Formula & Space group & System & Method & Result & measured \\
\hline
Gd6Ir7Al16 & Fm-3m & - & PBE+U & mean atomic volume 17.6 Å^3/atom & - \\
Na2ZnPbO4 & I-4m2 & at 3 GPa & MACE-MPA-0 (machine-learned potential) & mean atomic volume 12.1 Å^3/atom & - \\
anatase-type ZrO2 & I41/amd & +1% uniaxial strain along [001] & DFT-LDA & calculated E$_{gap}$ 3.91 eV & unstrained ZrO2 (phase not stated): band gap 5.8 eV (indirect) \\
rutile MgF$_{2}$ & P4$_{2}$/mnm & - & DFT (PBE) & crystal density 3.058 g/cm^3; average nearest-neighbor distance 2.010 Å; a-axis lattice constant 4.684 Å; unit cell dimension c 3.084 Å; shortest Mg–X distance (X any atom) 2.010 Å & density 3.177 g/cm³ (tetragonal, single crystal, 298 K), a = 4.621, c = 3.05 Å (sellaite, rutile type, 291 K, X-ray diffraction) \\